compound; case; method; remark; segregation energy ΔE_seg from a bulk Mo substitutional site (negative if bound) [eV]
Cu-doped Σ11 (113)[1-10] symmetric tilt grain boundary in bcc Mo; most stable interstitial site, solute coverage of 1 atom per 0.99 nm²; DFT (r2SCAN); this method missed its lab check; -0.53